Computed values

MgO (Fm-3m), Li on Mg's site, charge 0, spin 1/2, about C4v symmetry, nucleus: Li with 6 O at 1.97 to 2.30 Å, part of the defect, 2.3 Å from the atom with the most spin
functional: PBEsol on HSE06 geometries
remark: HSE06, which gave the structure, may spread the hole too far
isotropic HFCC of ⁷Li: -2.03 MHz
⁷Li dipolar hyperfine coupling T (A∥ = a_iso + 2T): 0.82 MHz
quadrupole coupling constant χ(⁷Li): 0.03 MHz
net unpaired spin inside the atomic Voronoi polyhedron: 0.001 electrons

quartz (SiO2) (P3221), Li_i–C_Si complex, charge 0, spin 1/2, about C1 symmetry, nucleus: Li with 4 O at 1.70 to 2.26 Å, part of the defect, 2.87 Å from the atom with the most spin
functional: DD-PBE0 on HSE06 geometries
isotropic HFCC of ⁷Li: 6.56 MHz
⁷Li dipolar hyperfine coupling T (A∥ = a_iso + 2T): 1.08 MHz
quadrupole coupling constant χ(⁷Li): 0.28 MHz
net unpaired spin inside the atomic Voronoi polyhedron: 0.009 electrons

β-Ga2O3 (C2/m), Si_Ga–Li_Ga complex, charge +1, spin 1, on the Ga site with 4 O at a mean 1.84 Å and the Ga site with 4 O at a mean 1.84 Å, about C1 symmetry, nucleus: Li with 4 O at 1.84 to 1.97 Å, part of the defect, 1.97 Å from the atom with the most spin
functional: DD-PBE0 on HSE06 geometries
isotropic HFCC of ⁷Li: -2.89 MHz
⁷Li dipolar hyperfine coupling T (A∥ = a_iso + 2T): -1.54 MHz
quadrupole coupling constant χ(⁷Li): -0.14 MHz
net unpaired spin inside the atomic Voronoi polyhedron: -0.004 electrons

ZnO, v_O–Li_Zn complex, charge 0, spin 1/2, about Cs symmetry, nucleus: Li with 3 O at 1.88 Å, part of the defect, 3.56 Å from the atom with the most spin
functional: PBEsol on HSE06 geometries
remark: this charge is never the stable one
isotropic HFCC of ⁷Li: 1.76 MHz
⁷Li dipolar hyperfine coupling T (A∥ = a_iso + 2T): 0.76 MHz
quadrupole coupling constant χ(⁷Li): -0.39 MHz
net unpaired spin inside the atomic Voronoi polyhedron: 0.038 electrons

GaN, Li_Ga–As_N complex, charge +1, spin 1/2, about C1 symmetry, nucleus: Li with 3 N at 1.89 to 2.06 Å, 1 As at 2.32 Å and 3 Ga at 2.41 to 2.58 Å, part of the defect, 2.32 Å from the atom with the most spin
functional: r²SCAN on HSE06 geometries
remark: a lower, rearranged state exists
isotropic HFCC of ⁷Li: 5.10 MHz
⁷Li dipolar hyperfine coupling T (A∥ = a_iso + 2T): -0.80 MHz
net unpaired spin inside the atomic Voronoi polyhedron: 0.006 electrons